Simulation summary

compound, symmetry, case, functional, remark, M_tot per cell [μ_B], maximum local spin moment [μ_B]
monoclinic H2KO3PTe, Cm, "phosphorus-site silicon, 1 in 4", r²SCAN, -, 1, 0.192
trigonal Na2NiO2, P-3m1, "neutral sodium-on-nickel antisite defect, 35-atom cell", PBEsol, "doubtful: the moment doesn't fit the electron count, so bands are partly filled on this k-mesh", 6.514, 0.794
monoclinic AlGa2In3N6, Cm, "indium-site cadmium (site 1 of 3), 1 in 9", r²SCAN, -, 1, 0.185
zinc-blende AlP, F-43m, "neutral interstitial aluminum, 54-atom cell", PBE, "doubtful: the moment doesn't fit the electron count, so bands are partly filled on this k-mesh", 0.550, 0.012
rhombohedral CdMgO6Sn2, R3, "neutral vacancy on the magnesium sublattice, 40-atom cell", PBE+D3, -, 2, 0.181
monoclinic HfO8Ti2Zr, Cm, "titanium-site vanadium (site 1 of 2), 1 in 6", PBE+U, -, 1, 0.975
monoclinic FeRbTe2, C2/c, "neutral vacancy on the tellurium sublattice, 32-atom cell", PBE, -, 0.001, 2.955
triclinic HfS8Se4Sn4Zr, P1, "neutral vacancy on the selenium sublattice (site 2 of 4), 36-atom cell", PBE+D3(BJ), "doubtful: the moment doesn't fit the electron count, so bands are partly filled on this k-mesh", 1.514, 0.190
hexagonal AlBBaF2O3, P-62c, "neutral vacancy on the barium sublattice, 48-atom cell", PBEsol, -, 2, 0.105
cubic HfOS, P213, "sulfur-site phosphorus, 1 in 8", PBEsol, -, 0.999, 0.266
monoclinic AlGa2N6Sc3, Cm, "neutral vacancy on the gallium sublattice (site 1 of 2), 36-atom cell", PBE, -, 3, 0.494
trigonal Cd2MgSeTe2, P3m1, "neutral vacancy on the magnesium sublattice, 24-atom cell", PBE, doubtful, 0.252, 0.022